DFT results

compound & symmetry & method & smallest first-neighbour distance of selenium [Å] & distance from Se to its farthest first-shell neighbor [Å] \\
\hline
Bi3SbSeTe5 & Cm, #8 & PBE+D3(BJ) & 2.849 & 2.907 \\
InGaSeTe & Cm & PBE+D3(BJ) & 2.520 & 2.654 \\